compound & case & functional & remark & areal density of contacts from the film's N to the electrode's Pt [per nm²] & shortest length of contacts from the film's N to the electrode's Pt [Å] & mean length of contacts from the film's N to the electrode's Pt [Å] & areal density of contacts from the film's Sc to the electrode's Pt [per nm²] & shortest length of contacts from the film's Sc to the electrode's Pt [Å] & mean length of contacts from the film's Sc to the electrode's Pt [Å] \\
\hline
parallel-plate capacitor of wurtzite-type Al$_{0.67}$Sc$_{0.33}$N(0001) with both Pt(111) plates grounded & 8 cation planes thick, ordered alloy with zigzag chains of the rarer cation, at +2% biaxial strain, fcc Pt strained to fit the film, abrupt single-domain model, at the interface that the polarization points away from & r²SCAN+rVV10 & not checked against measurements & 10.4 & 2.09 & 2.13 & 13.9 & 2.65 & 3.29 \\